Computed values

## WZr on amorphous Al2O3
r2SCAN with HSE06 band edges results
remark: a learned potential made the glass; doubtful
Schottky barrier height for holes: 4.657 eV

## NbN(101̄0) (P6̄m2) on an Y₂Ge₂O₇(100) (P4₃2₁2) substrate
r2SCAN+rVV10 with HSE06 band edges results
remark: this method failed a lab check: a barrier's change between two metals on one substrate
Schottky barrier height for electrons: 1.88 eV
Schottky barrier height for holes: 3.95 eV

## Fm-3m ErSb(100) on P63/mmc MoS2(0001)
r2SCAN+rVV10 with HSE06 band edges results
remark: this method failed a lab check: a barrier's change between two metals on one substrate; 4f levels left out
Schottky barrier height for electrons: 0.27 eV
Schottky barrier height for holes: 1.17 eV

## Ni2Ge on ZnSe(110)
r²SCAN results
interface energy per unit area: 1.23 J m-2

## Pt(111) bonded to scheelite-structured HfGeO₄(001)
r2SCAN+rVV10 results
remark: this method failed a lab check: a work of adhesion's change between two substrates
work of separation W_sep: 1.14 J m-2
adhesion energy W_ad (capped at twice the metal's surface energy): 1.14 J m-2
Young–Dupré contact angle: 117 deg

## film of V(110) (Im3̄m) on TiO₂(112) (I4₁/amd)
r2SCAN+rVV10 results
remark: this method failed a lab check: work of separation
work of separation W_sep: 2.97 J m-2

## CoAl(110) on LaScO3(001) (orthorhombic perovskite structure)
r2SCAN+rVV10 with HSE06 band edges results
Schottky barrier height for electrons: 2.42 eV

## InAlAs₂(110)–Hf₂Si interface
r2SCAN with HSE06 band edges results
remark: this method failed its lab check
Schottky barrier height for electrons: 0.42 eV
Schottky barrier height for holes: 0.94 eV